First-principles data

Within HSE06 hybrid DFT, the (1 0 1) surface plane of intermetallic SrCa2Zn3 (space group P4/mmm) (10.5 Å thick film) is found to have an average DOS within approximately ±0.2 eV of the Fermi level of 0.451 states/eV per atom.
Within HSE06 hybrid DFT, the platinum boride Pt3B2 (space group R-3c) is found to have an average DOS within approximately ±0.2 eV of the Fermi level of 0.105 states/eV per atom.
The (10-10) surface plane of titanium tungsten phosphide TiWP2 (space group P-3m1) (11.0 Å thick film) was studied in r2SCAN+SOC, where its average DOS within approximately ±0.2 eV of the Fermi level equals 0.721 states/eV per atom.
The (0 0 1) surface plane of intermetallic Ir6NiGa5 (space group Immm) (12.7 Å thick film) was studied in r2SCAN meta-GGA, where its average DOS within approximately ±0.2 eV of the Fermi level equals 0.397 states/eV per atom, its DOS spin polarization near EF equals -16.42 % and its maximum local spin moment equals 1.093 μ_B.
Within DFT (PBEsol), intermetallic TiNb2V (space group F-43m) is found to have an average DOS within approximately ±0.2 eV of the Fermi level of 1.892 states/eV per atom and a mean Fermi velocity ⟨vF⟩ of 3.597 10⁵ m/s.
A (100) film of intermetallic Mn2Ga5 (t ≈ 9 Å, outermost Ga atoms replaced with In) was studied in HSE06 hybrid DFT, where its average DOS within approximately ±0.2 eV of the Fermi level equals 0.269 states/eV per atom, its DOS spin polarization near EF equals -12.41 % and its maximum local spin moment equals 3.807 μ_B.
Within r2SCAN+rVV10, the (10-10) surface of LaRh2NiGa4 (space group R-3m) (6.0 Å film) is found to have an average DOS within approximately ±0.2 eV of the Fermi level of 0.691 states/eV per atom.
Within OFR2, intermetallic CuAl4 (space group R-3m) is found to have an average DOS within approximately ±0.2 eV of the Fermi level of 0.378 states/eV per atom.
Within DFT-LDA, intermetallic FePtCu (space group Imm2) is found to have an average DOS within approximately ±0.2 eV of the Fermi level of 0.662 states/eV per atom, a mean Fermi velocity ⟨vF⟩ of 3.982 10⁵ m/s, a DOS spin polarization near EF of -49.51 % and a maximum local spin moment of 2.778 μ_B.
Within HSE06 hybrid DFT, the (0 1 0) surface plane of Ca2YAu2AgIn3 (space group Amm2) (13.5 Å thick film) (remark: doubtful) is found to have an average DOS within approximately ±0.2 eV of the Fermi level of 0.524 states/eV per atom.
Within optB88-vdW, the lanthanum aluminum antimonide La6AlSb2 (space group P-62m) is found to have an average DOS within approximately ±0.2 eV of the Fermi level of 1.342 states/eV per atom.
Within DFT (PBEsol), the (0 1 0) surface plane of intermetallic V3WRu2 (space group Cmmm) (19.1 Å thick film) is found to have an average DOS within approximately ±0.2 eV of the Fermi level of 0.795 states/eV per atom.
Within TM, a (110) film of intermetallic Ta4VMo (thickness ≈ 9 Å) is found to have an average DOS within approximately ±0.2 eV of the Fermi level of 1.047 states/eV per atom.
The (1 0 0) surface plane of Ba2Sc2Sb2P (space group I4/mmm) (7.4 Å thick film) was studied in HSE06 hybrid DFT, where its average DOS within approximately ±0.2 eV of the Fermi level equals 0.403 states/eV per atom.
Within r2SCAN+SOC, intermetallic AuZn5 (space group P-62m) is found to have an average DOS within approximately ±0.2 eV of the Fermi level of 0.153 states/eV per atom.
The (10-11) surface plane of iron antimonide Fe2Sb3 (space group R-3c) (10.4 Å thick film) was studied in r2SCAN meta-GGA, where its average DOS within approximately ±0.2 eV of the Fermi level equals 0.606 states/eV per atom, its DOS spin polarization near EF equals -21.78 % and its maximum local spin moment equals 2.611 μ_B.
The (1 0 0) surface plane of intermetallic SrPtAuSn2 (space group P4/nmm) (9.4 Å thick film) was studied in BLYP (remark: doubtful), where its average DOS within approximately ±0.2 eV of the Fermi level equals 0.532 states/eV per atom.
Within WC, the (0 1 0) surface plane of magnesium platinum silicide MgPt2Si2 (space group C2/m) (3.4 Å thick film) is found to have an average DOS within approximately ±0.2 eV of the Fermi level of 0.585 states/eV per atom.
The (1 1 0) surface plane of intermetallic Zr8Au (space group I4/mmm) (13.5 Å thick film) was studied in r2SCAN+SOC, where its average DOS within approximately ±0.2 eV of the Fermi level equals 1.441 states/eV per atom.
Within DFT (PBEsol), the (1 1 0) surface plane of intermetallic Nb8Ir (space group I4/mmm) (20.5 Å thick film) is found to have an average DOS within approximately ±0.2 eV of the Fermi level of 0.826 states/eV per atom.
Within MVS, Ni8Sb (space group I4/mmm) is found to have an average DOS within approximately ±0.2 eV of the Fermi level of 1.305 states/eV per atom, a DOS spin polarization near EF of -73.83 % and a maximum local spin moment of 0.606 μ_B.
The (11-20) surface of TiMo2RuN4 (space group P-3m1) (7.1 Å film) was studied in r2SCAN+D3(BJ)-ATM (remark: doubtful: the average over energy may be far from the value at the Fermi level itself, and can even change the other way), where its average DOS within approximately ±0.2 eV of the Fermi level equals 0.599 states/eV per atom.
Within DFT-LDA, the (100) surface of TaRh2Al (space group I4/mmm) (4.0 Å film) is found to have an average DOS within approximately ±0.2 eV of the Fermi level of 1.185 states/eV per atom.
Within vdW-DF3-opt1, intermetallic Au4Cu2Zn3 (space group C2/m) is found to have an average DOS within approximately ±0.2 eV of the Fermi level of 0.280 states/eV per atom.